Simulation summary

Crystal & Case & Theory & Remark & Defect level (0/-1) above E$_{V}$ of a-In$_{2}$O$_{3}$ [eV] \\
\hline
H_i near the a-HfO$_{2}$/a-In$_{2}$O$_{3}$ interface & 0.6 Å deep in the amorphous In$_{2}$O$_{3}$ measured from interface #1, number of bonds: 1 to O for charge +1 e, 2 to Hf and 1 to In for charge -1 e & HISS & one site in one model; a metastable level in HSE06; the same calculation in HSE06 missed its lab check & 1.31 \\